First-principles data

Formula & Method & Remark & Result \\
\hline
SrF$_2$(111)/CaAgAs(0001) interface, coincidence cell 2 & r2SCAN+rVV10 & - & interface separation energy 0.578 J m-2; minimum distance across the interface d$_{min}$ 2.36 Å; interfacial dipole -0.377 eV \\
YF$_3$(010)/SrSe(100) interface & r2SCAN+rVV10 & - & interface separation energy 0.519 J m-2; minimum distance across the interface d$_{min}$ 2.47 Å; interfacial dipole 0.106 eV \\
Fm-3m Au(111) on F-43m ZnTe(111)A, fit 4 & r2SCAN+rVV10 & this method failed a lab check: work of separation & interface separation energy 0.888 J m-2 \\
RuO$_2$(101)/MnPt(101) interface & r2SCAN+rVV10 & - & interface separation energy 2.64 J m-2; minimum distance across the interface d$_{min}$ 1.93 Å; contact potential across the interface 0.239 eV \\
ε-GaSe(0001)/BaPdS$_2$(110) interface & r2SCAN+rVV10 & - & interface separation energy 0.285 J m-2; minimum distance across the interface d$_{min}$ 3.43 Å; interfacial dipole 0.299 eV \\
IrO$_2$(101)/AlInN$_2$(110) [wurtzite (10-10)] interface & r2SCAN+rVV10 & this method failed a lab check: work of separation & interface separation energy 1.63 J m-2 \\
black phosphorus bilayer & r2SCAN+rVV10 & - & separation work 0.380 J m-2; interfacial shear stiffness 16.3 GPa/nm; vdW gap between facing atomic planes 3.24 Å \\
Rh(100)/TmTl(100) interface, coincidence cell 3 & r2SCAN+rVV10 & - & interface separation energy 5.04 J m-2; minimum distance across the interface d$_{min}$ 2.76 Å; contact potential across the interface 1.68 eV \\
MgF$_2$(110)/In$_6$WO$_{12}$(12$\bar{3}$$\bar{1}$) interface & r2SCAN+rVV10 & - & interface separation energy 0.934 J m-2; minimum distance across the interface d$_{min}$ 1.97 Å; interfacial dipole 0.304 eV \\
LaZn$_5$(0001)/cubic ZnS(110) interface & r2SCAN+rVV10 & this method failed a lab check: work of separation & interface separation energy 1.03 J m-2 \\
TiO$_2$(101) (I4$_1$/amd)/MgTiO$_3$(01$\bar{1}$2) interface & r2SCAN+rVV10 & - & interface separation energy 1.38 J m-2; minimum distance across the interface d$_{min}$ 1.86 Å; interfacial dipole 1.28 eV \\
TiN(001)–LiTaO$_3$(10$\bar{1}$0) interface & r2SCAN+rVV10 & this method failed a lab check: a work of adhesion's change between two substrates & work of interfacial separation per unit area 1.16 J m-2; work of adhesion (capped at twice the metal surface energy) 1.16 J m-2; Young contact angle θ$_Y$ 110 degrees \\